Computed values

Task: estimate the PBEsol result for In2AlAs2N (Imm2).
Answer: calculated bandgap energy 0.00 eV

Q: What does r²SCAN give for In5GaS8 (I-4) (-1% uniaxial strain along [110])?
A: The lowest ω_opt(Γ) (< 0 if imaginary) is 23.82 cm^-1.